Simulation summary

Zn3In (Cmcm), (110) surface, 9.7 Å film by DFT (PBEsol) (remark: doubtful) -> density of electronic states g(E) within roughly 0.2 eV on either side of the Fermi level 0.359 states/eV per atom
Nb4VIr5 (P4/mmm) by DFT (PBEsol) -> density of electronic states g(E) within roughly 0.2 eV on either side of the Fermi level 0.899 states/eV per atom
Co2AgAl4(11-20) surface (R3m, #160), 4.2 Å film by WC -> density of electronic states g(E) within roughly 0.2 eV on either side of the Fermi level 0.843 states/eV per atom, spin polarization around the Fermi energy -33.56 %, largest local spin magnetic moment μ_spin 1.642 μB
BaAgGa3 (I4mm, #107) by DFT (r2SCAN) -> density of electronic states g(E) within roughly 0.2 eV on either side of the Fermi level 0.399 states/eV per atom
InSnBi(1 1 0) surface (F-43m, #216), 7.8 Å film by DFT (PBEsol) -> density of electronic states g(E) within roughly 0.2 eV on either side of the Fermi level 0.339 states/eV per atom
Mg2ScSn3, (100) surface slab, about 9 Å thick ({110} on the underlying tetragonal axes), with In for the outermost Mg by hybrid DFT (HSE06) -> density of electronic states g(E) within roughly 0.2 eV on either side of the Fermi level 0.460 states/eV per atom
Mg5Pd4Sn (P4/mmm), (110) surface, 4.4 Å film by DFT (r2SCAN) -> density of electronic states g(E) within roughly 0.2 eV on either side of the Fermi level 0.340 states/eV per atom
WRu5(10-10) surface (P-62m, #189), 16.3 Å film by TM -> density of electronic states g(E) within roughly 0.2 eV on either side of the Fermi level 1.048 states/eV per atom